First-principles data

Calculations on FeIrPt6 (space group I4/mmm) with DFT (r2SCAN) yield a formation energy of -0.15 eV per atom.

Calculations on Hf2TiTaO8 (space group C2/m) with vdW-DF2 yield a net magnetization of 0.08 Bohr magnetons per atom.

Calculations on RuV2 (space group P-3m1) with DFT-PBEsol yield a C33 of 387.8 GPa, a C44 of 140.3 GPa, a Poisson's ratio (Voigt–Reuss–Hill average) of 0.305, a longitudinal wave speed c_L in a polycrystal of 6.895 km s⁻¹, a transverse sound velocity v_t of the polycrystalline aggregate of 3.650 km s⁻¹ and a θ_D from elastic constants of 517.1 K.

Calculations on PdNi2BiIn6 (space group Pm) with SevenNet-0 (machine-learned potential) yield a bulk modulus B_0 of 52 GPa.